{"formula": "Pt2FeAl", "sg": "I4/mmm", "xc": "r2SCAN", "11 component of the elastic stiffness tensor in Voigt notation [GPa]": 301, "12 component of the elastic stiffness tensor in Voigt notation [GPa]": 193, "13 component of the elastic stiffness tensor in Voigt notation [GPa]": 154, "33 component of the elastic stiffness tensor in Voigt notation [GPa]": 314, "44 component of the elastic stiffness tensor in Voigt notation [GPa]": 89.8, "66 component of the elastic stiffness tensor in Voigt notation [GPa]": 135}